With r2SCAN, we obtain for LaRh₆Ge₃Sb (P6̄m2) a modulus of rigidity of 72.7 GPa, a tensile modulus of 192 GPa, a Poisson ratio (ν) of 0.32, a D_calc of 10 g/cm3, a bulk modulus B of 180 GPa and a universal anisotropy index A^U of 0.07.

Calculations on CaY₂Au₃ (P4/mmm) with r2SCAN yield an electronic density of states N(E_F) with SO coupling of 0.50 per eV per atom.

Calculations on CaMoON₂ (P1) with r2SCAN yield a compression modulus of 127 GPa.

With r2SCAN+rVV10, we obtain for RbKThCl₆ (P3̄1c) an energy spacing of the two uppermost valence bands of 0.00 eV.

Calculations on CaPd₂Al₃ (P6/mmm) with r2SCAN yield an electric field gradient V_zz at Ca of 2.56 ×10²¹ V/m², a Ca quadrupolar asymmetry parameter η_Q of 0.00, a magnitude of the Ca quadrupole coupling constant of 2.52 MHz, a highest zero-field quadrupole resonance frequency of the Ca nuclei of 0.540 MHz, an electric field gradient V_zz at Al of -2.27 ×10²¹ V/m² and an Al quadrupolar asymmetry parameter η_Q of 0.98.

Calculations on AuVTe₄ (P2₁/c) with r2SCAN+rVV10 yield a partial DOS of Au 5d states at E_F per eV and Au atom of 0.24, a partial DOS of V 3d states at E_F per eV and V atom of 0.61, a partial DOS of Te 5s states at E_F per eV and Te atom of 0.015 and a partial DOS of Te 5p states at E_F per eV and Te atom of 0.26.

With r2SCAN, we obtain for Mg2Ni3Ir (R-3m) an average Bader charge of Mg of 1.62 e, an average Bader charge of Ni of -0.50 e and an average Bader charge of Ir of -1.75 e.

Calculations on K3USb3Se8 (R-3m) with r2SCAN+rVV10 yield an average Bader charge of K of 0.80 e, an average Bader charge of U of 1.96 e, an average Bader charge of Sb of 1.09 e and an average Bader charge of Se of -0.95 e.

With r2SCAN, we obtain for Y₁₂Fe₆Ge (Im3̄) a ΔH_f of 0.0 eV atom⁻¹.

With r2SCAN+rVV10, we obtain for Ca₃BiP (Pmmn) an effective mass of electrons of 0.49 m0.

Calculations on In₃PO₄ (P6₃) with r2SCAN yield a mean In Bader volume of 28.2 Å^3, a mean P Bader volume of 2.8 Å^3 and a mean O Bader volume of 14.4 Å^3.

With r2SCAN, we obtain for Zr₁₀CrSb₅ (I422) an electronic density of states N(E_F) with SO coupling of 0.68 per eV per atom.

Calculations on SrZn₂As₂ (P3̄m1) with r2SCAN yield a compression modulus of 62 GPa.

Calculations on Cu₂TiS₃ (Cmc2₁) with r2SCAN yield a V/N of 19 Å³/atom.

Calculations on CoRhIrPt (P4mm) with r2SCAN yield a net magnetic moment μ of 0.0 μB per atom.

With r2SCAN, we obtain for IrPtSn₂ (Pmma) a width of the energy range where the principal components of Re ε differ in sign of 0.00 eV and a mean ε2 over 800–2500 nm (interband only, no Drude term) of 19.